Simulation summary

ScNb2B4 [Immm], (010) surface, 6.7 Å film
functional: r2SCAN
density of states within about 0.2 eV of the Fermi energy: 0.633 states/eV per atom

Sc2Pt2Ga3Al [Cm, monoclinic], (010) face, 8.4-Å-thick slab
functional: r2SCAN
surface energy γ: 1.65 J m-2

Pt2S3Se [Cm, monoclinic], atomically thin sheet, 2-layer slab
functional: r2SCAN-L
remark: doubtful
CBM depth below vacuum: 5.03 eV

MnFe2PdNi2, (110) thin film, slab thickness of about 7 Å, indexed in the ordered cell, Mn atoms nearest the surface replaced with Co
functional: PBEsol
density of states within about 0.2 eV of the Fermi energy: 1.083 states/eV per atom
spin polarization P close to the Fermi level: -53.22 %
largest on-site spin moment: 3.021 μ_B

SrMgZnGa2 [I-4m2]
functional: r2SCAN
formation enthalpy: -0.40 eV/atom

Sr5RhAg2 [P-1, triclinic]
functional: PBEsol
density of states within about 0.4 eV of the Fermi energy: 0.616 states/eV per atom

RhCo2Pt [I-4m2, tetragonal], (100) face, 5.5-Å-thick slab
functional: PBEsol
density of states within about 0.2 eV of the Fermi energy: 1.706 states/eV per atom
largest on-site spin moment: 1.947 μ_B

In3Te2 [R-3m, rhombohedral], (11-20) face, 6.5-Å-thick slab
functional: HISS
remark: doubtful
E_vac − E_F: 4.34 eV

TaAs [I41md, tetragonal], Nb(As), 1 in every 18 substituted
functional: HSE06
calculated energy gap between occupied and unoccupied states: 0.000 eV

WMoRh2 [Pmm2], neutral W-on-Rh antisite (site 2 of 2), 32-atom cell, from the pure elements
functional: PET-OMAD-S (machine-learned potential)
E_form: 1.52 eV

Rb2KTlBr4 [P2/m, monoclinic], neutral V(Br) (next to 2 K, 3 Rb and 1 Tl), 32 atoms per supercell
functional: HSE06
calculated width of the largest electronic gap close to E_F: 3.264 eV
calculated energy gap between occupied and unoccupied states: 0.860 eV
total magnetization of the cell: 1 μ_B
largest on-site spin moment: 0.113 μ_B

B2 ScAg, (110) face, 12.0-Å-thick slab
functional: PBEsol
surface energy γ: 1.27 J m-2

Ba2SrAg2 [P4/mbm, tetragonal], neutral V(Ag), 30 atoms per supercell
functional: r2SCAN+SOC
density of states within about 0.4 eV of the Fermi energy: 0.798 states/eV per atom

Ca3Pt2Ge3 [P21/m, monoclinic], neutral V(Ca) (9-fold site), relative to the pure elements, supercell of 32 atoms
functional: mBEEF
remark: doubtful: it includes the strain energy of another functional's geometry
E_form: 2.59 eV

PtAg3 [P-6m2, hexagonal], Ga(Pt), 1 in every 9 substituted
functional: HISS
density of states within about 0.4 eV of the Fermi energy: 0.255 states/eV per atom

chalcopyrite ZnSnP2, Mo(Zn), 1 in every 8 substituted
functional: vdW-DF3-opt1
remark: doubtful: it includes the strain energy of another functional's geometry
substitution energy: 1.73 eV

D022 TaAl3, In(Ta), 1 in every 9 substituted
functional: r2SCAN
density of states within about 0.4 eV of the Fermi energy: 0.242 states/eV per atom

WN [P63mc, hexagonal], Bi(W) (site 2 of 2), 1 in every 16 substituted
functional: AM05
remark: doubtful: it includes the strain energy of another functional's geometry
substitution energy: 6.48 eV

BaCF [C2/m, monoclinic], (010) face, 10.8-Å-thick slab
functional: mBEEF
CBM depth below vacuum: 0.93 eV

PtNiCuAl3 [P3m1], Cd substituting for Cu, 1 in 6
functional: r2SCAN
density of states within about 0.4 eV of the Fermi energy: 0.260 states/eV per atom

TiW3 [Fm-3m, cubic], (110) face, 11.1-Å-thick slab
functional: mBEEF
calculated band gap: 0.00 eV

MoSn3S4Te4 [Cm, monoclinic], Bi(Te) (4-fold site), 1 in every 8 substituted
functional: HSE06
substitution energy: 0.45 eV

Ba2UCuO6 [I4/m, tetragonal], H(O) (4-fold site), 1 in every 18 substituted
functional: r2SCAN
total magnetization of the cell: 2 μ_B
largest on-site spin moment: 0.584 μ_B

orthorhombic SrCuO2
functional: r2SCAN+D3(BJ)-ATM
density of states within about 0.2 eV of the Fermi energy: 0.167 states/eV per atom

Ba2V3O9 [P21, monoclinic]
functional: SCAN+rVV10
largest on-site spin moment: 0.984 μ_B

Hf2Zr3N5 [I4/mmm, tetragonal]
functional: HSE06
density of states within about 0.2 eV of the Fermi energy: 0.279 states/eV per atom

Ca5Ir3S12 [P-62m]
functional: SevenNet-l3i5 (machine-learned potential)
polycrystalline shear modulus in the Voigt-Reuss-Hill approximation: 22.26 GPa
Young's modulus (Voigt–Reuss–Hill average): 58.93 GPa
second-order elastic constant C11: 75.51 GPa
second-order elastic constant C12: 42.08 GPa
second-order elastic constant C13: 37.15 GPa
second-order elastic constant C33: 128.2 GPa

CaNi3Ag2 [Cmmm, orthorhombic]
functional: BEEF-vdW
density of states within about 0.4 eV of the Fermi energy: 1.054 states/eV per atom

Bi5SbSe2Te7 [Cm, monoclinic], atomically thin sheet, 2-layer slab
functional: PET-OMat-S+D3(BJ) (machine-learned potential)
cleaving energy: 0.40 J m-2

BaPt2In [P63/mmc, hexagonal], (10-10) face, 12.0-Å-thick slab
functional: r2SCAN
calculated band gap: 0.00 eV

Cs4In2SeCl9 [I4/mmm, tetragonal], middle one of the dopant pairs
functional: r2SCAN
total magnetization of the cell: 2 μ_B
largest on-site spin moment: 0.596 μ_B
E_int of the pair (< 0 for attraction): -0.162 eV

TaNbW2S8 [P-6m2]
functional: PBEsol+DMFT
long-time d-shell moment in the paramagnet (maximum over sites): 0.216 μ_B
maximum instantaneous local moment of a d shell: 1.690 μ_B